{"compound": "the gas-phase ion-pair formation e⁻ + GaEt → Ga⁺ + C2H5⁻ + e⁻", "method": "CCSD(T)//ωB97X-D3(BJ)", "remark": "not checked against measurements", "thermochemical threshold energy at 0 K [eV]": 8.63}
{"compound": "the gas-phase dissociative electron attachment e⁻ + InF3(py) → InF2(py)⁻ (as loosely held pieces) + F", "system": "py: pyridine", "method": "B2GP-PLYP-D3(BJ)//ωB97X-D3(BJ)", "remark": "not checked against measurements", "thermochemical threshold energy at 0 K [eV]": 2.26}
{"compound": "dissociative electron capture by gaseous MoCl6 to give MoCl5⁻ and atomic chlorine", "method": "PBE0-D3(BJ)//ωB97X-D3(BJ)", "remark": "not checked against measurements", "thermochemical threshold energy at 0 K [eV]": -2.79}
{"compound": "gas-phase electron–RhOF collision process yielding the RhO⁺ fragment ion, a neutral F atom and 2 free electrons", "method": "CCSD(T)//ωB97X-D3(BJ)", "remark": "not checked against measurements; some of this molecule's thresholds have a large triples correction", "thermochemical threshold energy at 0 K [eV]": 12.78}
{"compound": "gas-phase ion-pair formation e⁻ + MeCHO → HCO⁺ + CH3⁻ + e⁻", "system": "parent molecule: acetaldehyde", "method": "B2GP-PLYP-D3(BJ)//ωB97X-D3(BJ)", "remark": "not checked against measurements", "thermochemical threshold energy at 0 K [eV]": 11.71}
{"compound": "gas-phase electron–SiF2(NH2)2 collision process yielding the SiF(NH2)2⁺ fragment ion, a neutral F atom and 2 free electrons", "method": "CCSD(T)//ωB97X-D3(BJ)", "remark": "not checked against measurements", "thermochemical threshold energy at 0 K [eV]": 13.45}
{"compound": "gas-phase dissociative ionization e⁻ + Zn(OH)(Me-amd) → Zn(Me-amd) + OH⁺ + 2 e⁻", "system": "Me-amd: N,N'-dimethylacetamidinato", "method": "PBE0-D3(BJ)//ωB97X-D3(BJ)", "remark": "not checked against measurements", "thermochemical threshold energy at 0 K [eV]": 17.06}
{"compound": "gas-phase dissociative ionization e⁻ + SnMe3(OSiH3) → SnMe2(OSiH3) + CH3⁺ + 2 e⁻", "method": "r2SCAN-D4//ωB97X-D3(BJ)", "remark": "not checked against measurements", "thermochemical threshold energy at 0 K [eV]": 12.81}
{"compound": "gas-phase dissociative electron attachment e⁻ + nPrOH → C2H5⁻ + CH2OH", "system": "parent molecule: 1-propanol", "method": "r2SCAN-D4//ωB97X-D3(BJ)", "remark": "not checked against measurements", "thermochemical threshold energy at 0 K [eV]": 3.67}
{"compound": "the gas-phase dissociative ionization e⁻ + RuFCl3 → RuFCl2 + Cl⁺ + 2 e⁻", "method": "CCSD(T)//ωB97X-D3(BJ)", "remark": "not checked against measurements; some of this molecule's thresholds have a large triples correction; a ground state's spin is unsure", "thermochemical threshold energy at 0 K [eV]": 15.16}
{"compound": "the gas-phase dissociative ionization e⁻ + BHEt → BH⁺ + C2H5 + 2 e⁻", "method": "ωB97M-V//ωB97X-D3(BJ)", "remark": "not checked against measurements", "thermochemical threshold energy at 0 K [eV]": 13.14}
{"compound": "electron-impact ion-pair formation from gas-phase WF4(NH2) giving WF3(NH2)⁺ and F⁻", "method": "B2GP-PLYP-D3(BJ)//ωB97X-D3(BJ)", "remark": "not checked against measurements", "thermochemical threshold energy at 0 K [eV]": 9.67}